Computed values

## amorphous InGaZnO4 (cooled at 3 K/ps), O atom (neighbours Ga at 1.84 Å (which has 4 O), Zn at 1.94 Å (4 O), In at 2.14 Å (6 O); 3.08 Å from the defect) at an O vacancy (charge +2; the missing O was bonded to 1 Ga and 2 Zn; nearest metals Ga at 2.0 Å, Zn at 2.1 Å, Zn at 2.7 Å, Ga at 3.1 Å and Ga at 3.1 Å), 1 eV broadening, energy scale calibrated to ZnO's measured peak
LAK with a full core hole on r2SCAN geometries results
remark: not checked against measurements; a learned potential made the glass; the structure isn't a minimum in HSE06; includes a lasting rearrangement of the glass
σ_peak (O K-edge absorption, 1st of 2 peaks): 1.04 Mb
absolute height of the 2nd of 2 peaks in the oxygen K-edge absorption spectrum: 0.47 Mb